Computed values

| Crystal | Space group | System | Method | Remark | Result |
|---|---|---|---|---|---|
| Mg2Na14Te9 | #147 | Mg-site vacancy, growth conditions most conducive to defect formation | r2SCAN+rVV10 with HSE06 band edges | further charges may be stable | defect formation energy with EF halfway between the VBM and CBM 1.40 eV |
| half-Heusler PbAuHo | - | (110) surface plane, PbAuHo termination above PbAuHo | r2SCAN | - | vacuum work function 3.91 eV |
| antiperovskite SnCa3O | - | O-on-Sn antisite defect, growth conditions most conducive to defect formation | r2SCAN with HSE06 band edges | further charges may be stable | defect formation energy ΔHD,q (q = +2, EF = EV) 3.27 eV; defect formation energy ΔHD,q (q = +1, EF = EV) 3.04 eV; defect formation energy ΔHD,q (q = 0, EF = EV) 3.36 eV |
| perchloronaphthalene | #14 | Cl-site Se, 4e site (0.47, 0.5, 0.16), in equilibrium with the decomposition products of the host | r2SCAN+rVV10 with HSE06 band edges | - | defect formation energy with EF halfway between the VBM and CBM 2.57 eV |
| CaMg2N2 | P-3m1 | interstitial Mg, in the growth that favours it most | r2SCAN with HSE06 band edges | further charges may be stable | defect formation energy ΔHD,q (q = +2, EF = EV) -0.63 eV; defect formation energy ΔHD,q (q = +1, EF = EV) 2.57 eV; defect formation energy ΔHD,q (q = 0, EF = EV) 5.81 eV |
| GaInNiF6 | #149 | (11-20) surface plane, F termination above F and F, from the bulk band edges | r2SCAN+U | - | valence band maximum below the vacuum level 6.62 eV |
| β-ZnP2 | P21/c | O on P's site, site 4e at 0.08 0.74 0.89 | HSE06 | - | emission linewidth at 300 K for hole capture by the -1 charge state 0.34 eV |
| rhombohedral lanthanum oxide fluoride | - | F-site vacancy | DD-RSH-CAM | - | charge-state transition level (+/0) referenced to the VBM 5.52 eV; charge-state transition level (+/0) under the CBM 2.02 eV; charge-state transition level (0/-) referenced to the VBM 6.49 eV; charge-state transition level (0/-) under the CBM 1.05 eV |
| SnAuSm | #186 | (0001) surface plane, Au termination above Sn | r2SCAN | - | vacuum work function 4.87 eV |
| CuNa2As | #63 | (100) surface plane, Na termination above CuAs, from the bulk band edges | HSE06 | - | CBM depth below vacuum 1.37 eV |
| ScFe2F9 | #164 | (01-11) surface plane, half a plane of F termination above Fe2ScF6 | r2SCAN+U | - | sphere-integrated magnetic moment of the topmost iron atoms 3.96 μ_B |
| diamond cubic Si | Fd-3m | Na on Si's site | r2SCAN with HSE06 band edges | - | E_ZPL (electron capture, initial charge +1) 0.67 eV; relaxation energy for electron capture in charge state +1 0.05 eV; luminescence band maximum for radiative capture of an electron by the defect with charge +1 0.61 eV; full width at half maximum of the emission band at 300 K for electron capture at charge +1 0.12 eV |
| boron nitride | #194 | (0001) surface plane, BN termination above BN | r2SCAN+rVV10 | - | displacement of surface boron atoms away from the middle of the slab 0.00 angstrom; displacement of surface nitrogen atoms away from the middle of the slab 0.00 angstrom |
| V3Te4 | C2/m | (20-1) surface, ending in Te over VTe | r2SCAN | - | surface energy σ 0.25 J/m² |
| CdCuAgSiSe4 | #82 | Ag-site Sr, growth conditions most conducive to defect formation | r2SCAN with HSE06 band edges | - | defect formation energy with EF halfway between the VBM and CBM 1.56 eV |
| Au5Mn2 | #12 | (100) surface plane, Au termination above Au and Mn | r2SCAN | - | sphere-integrated magnetic moment of the topmost manganese atoms 4.35 μ_B |